| compound | symmetry | case | functional | remark | result |
|---|---|---|---|---|---|
| α-AlF3 | R-3c, rhombohedral | - | PBE | - | maximum zone-centre vibrational frequency of the computational cell 685.8 1/cm |
| tetragonal In-Bi compound InBi(100) | P4/nmm, tetragonal | 19.9-Å-thick slab | PBE | - | average nearest-neighbor distance ⟨d_NN⟩ 3.126 angstrom; extent of the slab's atomic coordinates along the surface normal 17.20 angstrom; min. internuclear distance 3.055 angstrom |
| monoclinic SnGe2Te3 | Cm, monoclinic | - | PET-MAD-S 1.6 (machine-learned potential) | - | atomic volume 29.9 Å3/atom |
| Li2AgCd | - | (100) film, about 11 Å thick ({110} on the underlying cubic axes), with Cu for the outermost Ag | PBE | - | workfunction 3.32 eV |
| monoclinic Mo-Ag compound MoAg | P21/m, monoclinic | - | EAM (force field) | doubtful; without LO-TO splitting | highest optical phonon frequency at Γ 190 1/cm |
| monoclinic ordered Ge0.75Si0.25O2 | C2, monoclinic | aluminum at the germanium position (site 2 of 2), 1 in every 6 substituted | PBEsol | - | total magnetic moment per cell 1 μ_B; maximum atom-resolved spin moment 0.166 μ_B |
| monoclinic Tl3AsSe2S | Cm, monoclinic | - | PBEsol | - | mean nearest-neighbor distance d_NN(Se) 2.426 angstrom; mean nearest-neighbor distance d_NN(S) 2.256 angstrom |
| monoclinic CuAg2TeS3Cl | Cm, monoclinic | - | PBE | - | crystallographic density D_x 4.671 g cm⁻³; average nearest-neighbor distance ⟨d_NN⟩ 2.391 angstrom; a-axis lattice constant 8.757 angstrom; lattice constant b 7.505 angstrom; cell parameter along the c axis 5.860 angstrom; angle β between the conventional lattice vectors a and c 96.16 ° |
| orthorhombic ordered PtGe0.5Si0.5(100) | Pmn21, orthorhombic | 5.4-Å-thick slab | PBE | - | workfunction 4.66 eV |
| tetragonal SrSbP | P4/nmm, tetragonal | - | LDA | doubtful | electronic DOS in a window of about ±0.4 eV centered on the Fermi energy 0.237 states/eV per atom |
| SrAg2AlSb | I4mm | - | PBE+D3(BJ) | - | electronic DOS in a window of about ±0.2 eV centered on the Fermi energy 0.283 states/eV per atom |
| monoclinic ordered Sn0.5Si0.5O2 | P2, monoclinic | nitrogen at the oxygen position (site 2 of 6), x_N = 8.33% | PBE | - | total magnetic moment per cell 1 μ_B |